Calculated properties

hybrid DFT (HSE06) run on NbAg2 [P6/mmm] finished: softest optical mode frequency at q = 0 (negative if unstable) = 56.95 cm^-1
DFT (PBEsol) run on Ca2LiO6Ru [I4/m] finished: softest optical mode frequency at q = 0 (negative if unstable) = -78.90 cm^-1
r2SCAN+D3(BJ) run on C10H4Br2N4S4 [P21/c] finished: softest optical mode frequency at q = 0 (negative if unstable) = 30.21 cm^-1
PET-MAD-S 1.6 (machine-learned potential) run on Pd2Ta5 [I4/mmm] finished: softest optical mode frequency at q = 0 (negative if unstable) = 65.38 cm^-1
rVV10 run on C6H4F4Cl2N2 [P-1] finished: softest optical mode frequency at q = 0 (negative if unstable) = 38.70 cm^-1
SevenNet-l3i5 (machine-learned potential) run on AlCo3Ti2 [R-3m] finished: softest optical mode frequency at q = 0 (negative if unstable) = 49.63 cm^-1
rev-vdW-DF2 run on Pb2SbTaO6 [R-3], at 6 GPa finished: softest optical mode frequency at q = 0 (negative if unstable) = -69.60 cm^-1
GFN1-xTB (tight binding) run on Al2AsP [P3m1] finished: softest optical mode frequency at q = 0 (negative if unstable) = 44.47 cm^-1
DFT (PBEsol) run on V4Mo [R-3m] finished: softest optical mode frequency at q = 0 (negative if unstable) = 213.4 cm^-1
BEEF-vdW run on Li2LaRuO6 [Fm-3m] finished: softest optical mode frequency at q = 0 (negative if unstable) = -176.3 cm^-1
PET-MAD-S 1.6+D3(BJ) (machine-learned potential) run on Bi2ClITe2 [P3m1] finished: softest optical mode frequency at q = 0 (negative if unstable) = 14.10 cm^-1
DFT (PBEsol) run on Co2ErZr [Fm-3m] finished: softest optical mode frequency at q = 0 (negative if unstable) = 141.9 cm^-1
DFT (PBEsol) run on BaBiO6Sb [P312] finished: softest optical mode frequency at q = 0 (negative if unstable) = 88.45 cm^-1, average ε∞ = 3.981, directionally averaged long-wavelength refractive index = 1.995
DFT (PBEsol) run on CdCu4Ti [F-43m] finished: softest optical mode frequency at q = 0 (negative if unstable) = 97.29 cm^-1
MACE-MPA-0 (machine-learned potential) run on AgCu3Pd2 [Fddd] finished: softest optical mode frequency at q = 0 (negative if unstable) = 37.46 cm^-1
MACE-MPA-0 (machine-learned potential) run on Ru2CoAl3 [P4/mmm] finished: softest optical mode frequency at q = 0 (negative if unstable) = 119.4 cm^-1
DFT (PBEsol) run on La2PdAl [P4/mmm] finished: softest optical mode frequency at q = 0 (negative if unstable) = -52.11 cm^-1
MACE-MPA-0 (machine-learned potential) run on Ir3Mn2Zn [P4/mmm] (remark: not the ground state) finished: softest optical mode frequency at q = 0 (negative if unstable) = 65.90 cm^-1
MACE-MPA-0 (machine-learned potential) run on RuFeP4 [P2/m] finished: softest optical mode frequency at q = 0 (negative if unstable) = 163.3 cm^-1
MACE-MPA-0 (machine-learned potential) run on SrTiPb2O6 [P4mm] (remark: doubtful: it relaxed to a cell whose proportions differ from the given one's by over 8%) finished: softest optical mode frequency at q = 0 (negative if unstable) = -48.45 cm^-1
DFT (PBEsol) run on Ni6PtW [P4/mmm] finished: softest optical mode frequency at q = 0 (negative if unstable) = 105.7 cm^-1
DFT (r2SCAN) run on Ir2Ga2Sn [P-3m1] finished: softest optical mode frequency at q = 0 (negative if unstable) = 87.24 cm^-1
MACE-MPA-0 (machine-learned potential) run on Co3Pd2Ru2 [C2/m] finished: softest optical mode frequency at q = 0 (negative if unstable) = 115.5 cm^-1
DFT (r2SCAN) run on Au3Ge [I4/mmm] finished: softest optical mode frequency at q = 0 (negative if unstable) = 30.46 cm^-1